surface reaction CH3C(CH3)O_ads → CH3C(CH2)O_ads + H_ads on single-crystal Mo(110) / harmonic transition-state theory on optB88-vdW//rev-vdW-DF2 (remark: the same calculation in rev-vdW-DF2 missed its lab check on barriers) / log10(k1/s⁻¹), forward step, T = 200 °C 8.6 / log10(k1/s⁻¹), forward step, T = 300 °C 9.4 / log10(k1/s⁻¹), forward step, T = 400 °C 9.9 / log10 of the site-normalized backward rate constant in s⁻¹ at unit coverages, 300 °C 3.7 / common logarithm of the reaction probability per molecule striking the surface from the gas at 300 °C 0.0
an O vacancy with added Cl near the interface of amorphous Al2O3 on amorphous InGaZnO4, 0.4 Å into the amorphous Al2O3 from interface 2 / HSE06 (remark: one site in one model) / net spin magnetic moment in charge state +1 0.00 μ_B / nearest-neighbour distance of the Cl atom (Cl–Al), q = +1 2.194 Å / IAO charge on the chlorine atom (q = +1) -0.07 e
[NbO(H3SiO4)(OH)3(H2O)]− in water, octahedral, singlet, ligand bound by 1 O, protonated at O ×3; ligand, in any protonation state: silicate / B3LYP-D4/C-PCM with 12 explicit outer waters / average distance from niobium to the oxygen donor atoms of the ligand 2.064 Å / average Nb–O(oxo) bond length 1.755 Å / ⟨r(Nb–OOH)⟩ 2.000 Å / Nb–water bond distance (avg.) 2.575 Å / number of hydrogen bonds accepted from the solute by outer-shell water molecules 5 / hydrogen-bond number NHB (donor: outer waters, acceptor: solute) 7
amorphous InZnO_x (In/Zn = 2/1), O atom (bonded to 3 In and 1 Zn; 3.78 Å from the defect) at an O vacancy holding two H (charge 0; as two H on metals; the missing O was bonded to 2 In and 2 Zn; nearest metals In at 2.1 Å, Zn at 2.2 Å, Zn at 2.3 Å, In at 2.3 Å and Zn at 3.3 Å) / r2SCAN (remark: not checked against measurements; a learned potential made the glass; with the core hole its sign may differ) / initial-state O 1s core-level shift (CLS) from the mean O binding energy in the defect-free film -0.02 eV / O 1s BE shift (initial state only, same atom, defective minus pristine) 0.09 eV
gaseous Zr(OMe)4⁻, doublet, anion of: tetramethoxozirconium / ωB97X-D3(BJ) (remark: the ion is at best metastable) / Hirshfeld charge q(Zr) 0.52 e / Hirshfeld charge on each methoxy ligand -0.38 e / Zr Hirshfeld spin population 0.85 / integrated Hirshfeld spin density on each methoxo ligand 0.04
the reaction HCl* → Cl* + H* on Si-terminated CoSi2(111) precovered with 10.8 O per nm², 1.12 nm² cell / optB88-vdW//rev-vdW-DF2 (remark: the same calculation in rev-vdW-DF2 missed its lab check on clean surfaces' barriers; the layer has a lower arrangement that the search missed; the surface itself rearranges; the layer rearranges into a lower form than its reference; may include a further rebuilding of the surface; only an estimate, as no saddle converged; a reactant or product has no intact minimum) / Ea,app (from the gas-phase reactant) -0.32 eV / change in apparent activation energy relative to the clean surface, both measured from the gas phase -0.33 eV
isolated neutral He–Te atom pair, zero of energy at infinitely separated atoms, lowest electronic state obtained / scalar-relativistic r2SCAN (remark: not checked against measurements) / pair potential V(r) at r = 0.8 Å 57.92 eV / pair potential V(r) at r = 0.9 Å 36.07 eV / pair potential V(r) at r = 1 Å 22.59 eV / pair potential V(r) at r = 1.1 Å 14.31 eV / pair potential V(r) at r = 1.2 Å 9.249 eV / pair potential V(r) at r = 1.3 Å 6.157 eV
bare RuAl(110), surface Ru atom (bonded to 6 Al and 4 Ru, and to N of the adsorbate; 0.3 Å above the adsorbate-free surface's top heavy atom; one of 2 alike) beside intact adsorbed ZrCp(NMe2)3, coverage 1.00 per nm² / r2SCAN+rVV10 / minimum bond distance r_min(Ru–Al) 2.57 Å / d_max(Ru–Al) 2.73 Å / min. Ru-Ru bond distance 2.90 Å / length of the longest ruthenium–ruthenium bond 3.16 Å / Ru(surface)-N(adsorbate) bond distance 2.21 Å
model 2 of the amorphous SiO2/amorphous InGaZnO4 heterostructure, Ga atom (bonded to 4 O at 1.78 to 1.88 Å; 2.3 Å into the amorphous InGaZnO4 from the interface) in a stack / PBEsol ΔSCF on HSE06 geometries (remark: atoms' shifts narrowly missed their lab check; one small model of the interface) / Ga 2p chemical shift from the average binding energy in the bulk-like region of the amorphous InGaZnO4 -0.08 eV / initial-state ΔBE(Ga 2p) vs. mean line in the a-InGaZnO4 interior -0.06 eV / core-hole screening contribution to the Ga 2p shift with respect to the average line in the interior of the amorphous InGaZnO4 -0.02 eV
gaseous Hf(NHSiH2NHSiH2Cl)CpCl2 / ωB97X-D3(BJ) / dipole moment μ 3.94 D
an isolated pair of neutral Rb and Ta atoms, lowest electronic state found, head-on collision, by centre-of-mass energy / scalar-relativistic ωB97M-V (remark: not checked against measurements; lacks spin-orbit coupling, which matters here) / closest-approach distance at 1 eV 2.383 Å / closest-approach distance at 3 eV 2.103 Å / closest-approach distance at 10 eV 1.782 Å / closest-approach distance at 30 eV 1.498 Å / closest-approach distance at 100 eV 1.193 Å
gas-phase reaction Nb(NtBu)Et3 → Nb(NtBu)HEt2 + C2H4 / CCSD(T)//PBE0-D3(BJ) (remark: not checked against measurements) / reaction enthalpy at 298 K 110.0 kJ mol⁻¹
hydrogen-covered 4H-SiC(0001), neutral Al atom on Si's site, A = 0.98 nm² per surface cell / r2SCAN+rVV10 / average bond length between Al in the outermost atomic layer and its host neighbors 2.01 Å / average Al–host bond length for Al in the third atomic layer 1.99 Å / mean length of the Al atom's bonds to the host (in the fifth atomic layer) 1.98 Å / mean length of the Al atom's bonds to the host (in the top atomic layer, without that site's H) 2.40 Å
CFCO* dissociation into CF* and CO* on Ru(0001) / r2SCAN+rVV10//rev-vdW-DF2 (remark: not checked against measurements) / reaction energy at infinite separation of the adsorbed species -1.35 eV
clean GaAs(001) β2(2×4), neutral In atom on Ga's site, A = 2.55 nm² per surface cell / RPBE//r2SCAN+rVV10 (remark: r2SCAN+rVV10 missed its lab check) / segregation energy from the sixth atomic layer to the second atomic layer (a fourfold site) (negative if favourable) -0.19 eV / segregation energy from the sixth atomic layer to the second atomic layer (a threefold site) (negative if favourable) -0.14 eV / E_seg(6→4), negative = favourable -0.14 eV
rearranged bare β-Ga2O3(010) after HF adsorption to a coverage of 0.7 nm⁻², surface area of 1.37 nm² per cell / r2SCAN+rVV10 (remark: a rebuilt layer, which a real surface needn't reach) / avg. Bader partial charge, added H on 1 O 0.65 e / average H-O distance for added H with 1 bonded O neighbors 0.993 Å
Si3N4/Al0.25Ga0.75N (polar faces), Si atom (bonded to 1 H at 1.51 Å and 4 N at 1.78 to 1.89 Å; bonded to the added H; 5.3 Å into the amorphous Si3N4 from the interface at the N face (000-1) of Al0.25Ga0.75N) at interstitial H (charge -1; 4.9 Å into the amorphous Si3N4 from the interface at the metal face (0001) of Al0.25Ga0.75N) in a stack / r2SCAN ΔSCF on HSE06 geometries (remark: atoms' shifts narrowly missed their lab check; one small model of the interface; the frozen core made Si's shifts 12% too large in test molecules) / XPS binding-energy shift of Si 2p from the same atom's defect-free value -1.18 eV
reactant complex of the gas-phase oxidative addition Rh(EtCp) + NH3 → RhH(EtCp)(NH2), triplet electronic state / PBE0-D3(BJ)//ωB97X-D3(BJ) (remark: not checked against measurements) / relative enthalpy at 298 K (vs. separated reactants) -105.5 kJ mol⁻¹
disordered RuO2 adlayer on Ru(0001) with surface OH coverage of 3.8 per nm² (model of native RuOx on Ru), reaction MoCl5 → MoCl4* + Cl* at a full inhibitor layer of bis(dimethylamino)dimethylsilane (bound by SiMe2(NMe2)2 + H* → SiC4H12N* + C2H7N; 1.9 per nm²), supercell area 1.57 nm², p_gas = 10 Pa / transition-state theory on r2SCAN+rVV10 (remark: not checked against measurements; from a constrained structure, not a true saddle; one patch of a glass that a learned potential made; other bonds change too; the adsorbed precursor is ionized, so this holds only at about one per cell; the product can fall back, so it assumes a further step that takes 1 s; with estimated vibrations) / log₁₀ of the net reaction rate per surface site (s⁻¹) at 250 °C, side reactions ignored 4.1 / log₁₀ of the net reaction rate per surface site (s⁻¹) at 400 °C, side reactions ignored 0.8 / log₁₀ of the net reaction rate per surface site (s⁻¹) at 550 °C, side reactions ignored -2.0
low-density amorphous InGaZnO4 (5.53 g/cm³), O atom (bonded to 2 In and 1 Ga; 2.50 Å from the defect) at interstitial H (charge +1; as a hydroxyl; nearest metals In at 2.6 Å, Zn at 2.7 Å, In at 2.8 Å, Ga at 3.0 Å and In at 3.1 Å) / LAK on r2SCAN geometries (remark: such values missed their lab check; a learned potential made the glass) / oxygen-17 quadrupolar coupling C_Q 4.93 MHz
scandium-doped wurtzite GaN (8.33% of cation sites), (0001) film, biaxial strain ε = -2%, one quasi-random cation arrangement in a Ga44Sc4N48 cell / LDA (remark: not checked against measurements) / unit-cell dimension a 3.116 Å / c 5.216 Å
SiO2(101) (α-cristobalite, 4.9 single silanols/nm²), band of the Si-O stretch of OH bonded to Si (mixed with the bend of OH bonded to Si; motion of the slab's own bonds; one mode per cell) at the reacting site before the step Hf-O-H* + SiH3(NiPr2) → Hf-O-SiH3* + HNiPr2 (earlier: HfCl4 binds at O-H and loses Cl as HCl, then H2O replaces the grafted group's Cl with OH, releasing HCl (three times)), in-plane cell area of 1.6 nm² / PBEsol (remark: not checked against measurements) / absolute IR intensity A per cell (E-field perpendicular to the surface) 35 km/mol
AlN (aluminum nitride), As incorporated on the N sublattice (As_{N}), defect charge +1, spin moment 1 μB, n_def = 1×10²⁰ cm⁻³, scattering by free carriers excluded, direction-averaged / r2SCAN + T-matrix and Boltzmann transport (remark: this method missed its lab check on dopants that give free carriers; leaves out scattering by the defect's spin or reorientation) / lattice thermal conductivity κL at 300 K in the mass-only approximation for defect scattering 166 W/(m·K)
step-and-terrace 4H-SiC(000-1) surface, H-covered, with a step height of one bilayer, reaction SiCl2(g) + H* → SiHCl2* (insertion in a surface bond) at a surface Si atom at a step's edge, A = 2.62 nm² per surface cell / transition-state theory on ωB97M-V//r2SCAN+rVV10 (remark: not checked against measurements) / common logarithm of the barrier-crossing frequency per free site, in s⁻¹, from the gas at 1 Torr and 1100 °C -0.1 / common logarithm of the barrier-crossing frequency per free site, in s⁻¹, from the gas at 1 Torr and 1350 °C 0.2 / common logarithm of the barrier-crossing frequency per free site, in s⁻¹, from the gas at 1 Torr and 1600 °C 0.5 / log k (base 10, s⁻¹) referenced to the adsorbed state, T = 1100 °C 8.5 / log k (base 10, s⁻¹) referenced to the adsorbed state, T = 1350 °C 9.1 / log k (base 10, s⁻¹) referenced to the adsorbed state, T = 1600 °C 9.5
single interstitial Ru atom in a-Si3N4, midgap Fermi level / HSE06 on r2SCAN geometries (remark: not checked against measurements; a learned potential made the glass; the guest binds to a flaw of the glass in some cells) / energetically favoured charge state 0.00 e
an extra Cs atom in amorphous Al2O3, Fermi level at mid-gap / PBEsol on r2SCAN geometries (remark: not checked against measurements; a learned potential made the glass) / energetically favoured charge state 1 e
wurtzite Al0.67Sc0.33N with Be on 8.33% of the cation sites and O on 8.33% of the anion sites, stress-free, one quasi-random Al28Sc16Be4N44O4 cell, uniform polarization reversal through the layered hexagonal structure / LDA (remark: the same calculation in r2SCAN+rVV10 missed its lab check; real films switch at far lower fields) / intrinsic coercive field from the maximum slope of the switching path, forward 7.1 MV/cm / intrinsic coercive field from max. dE/dP along the path, backward switching 8.2 MV/cm
organosilica glass (SiCOH) with equimolar CH3 and Si (model composition Si22C22O33H66), reaction Si-O + NH3 → Si-NH2 + H-O of one molecule with one Si-O bond, a single typical 1.62 Å bond between the attacked Si (bound to 3 O, 1 C) and the leaving O (bound to 2 Si, bond angle 150°) / r2SCAN+rVV10 (remark: barely checked against measurements; the glass is a bond-switching model; probably about 0.2 eV too low, to judge by coupled cluster on molecules) / energy of the transition state with respect to the separated reactants (free molecule and glass) 1.46 eV / barrier height from the molecule's lowest-energy configuration adjacent to the bond 1.68 eV
gaseous IrI / PBE0-D3(BJ) (remark: spin-orbit coupling is treated only roughly) / electric dipole moment 2.31 D / E_HOMO -6.67 eV / calculated HOMO–LUMO gap 3.28 eV / zero-point vibrational energy (ZPVE) 1.3 kJ mol⁻¹ / standard molar entropy S°_m(298 K) 275 J/(mol K) / harmonic ν̃ of the most intense IR band 223 cm-1
aqueous oxidation of the Si-H bond of Si(OSiH3)(SiH3)(OH)-H (a cluster model of silicon with oxygen) by HO2⁻, stepwise oxidation mechanism, 3 additional explicit waters, etchant concentration 1 mol/L / PBE0-D3(BJ)/SMD//B3LYP-D4 (remark: this method missed its lab check) / complexation free energy at 25 °C (reactant complex minus separated reactants) -19.3 kJ mol⁻¹ / first transition-state free energy referenced to the reactants at infinite separation (silicon–oxygen bond formation, 25 °C) 24.0 kJ mol⁻¹ / ΔG(separated reactants → intermediate adduct) at 25 °C -0.2 kJ mol⁻¹ / Gibbs free energy of TS2 (H–O bond formation, Si–H and O–O bond cleavage) relative to the separated reactants at 25 °C 27.3 kJ mol⁻¹ / free energy of the product complex with respect to the isolated reactants at 25 °C -460.2 kJ mol⁻¹
Ta2C (tantalum hemicarbide) [P-3m1, no. 164], Co incorporated on the C sublattice (Co_{C}) / PBEsol on r2SCAN geometries (remark: not checked against measurements) / defect formation energy of dissolved Co, carbon chemical potential from diamond, Co from its bulk 5.70 eV
Al/Co-terminated CoAl(110) with adsorbed CH3CH(CH2)NC(CH3)NCH(CH3)CH3 / rev-vdW-DF2 (remark: this method missed its lab check) / reaction energy to form it from the gases CH4, NH3 and H2 5.14 eV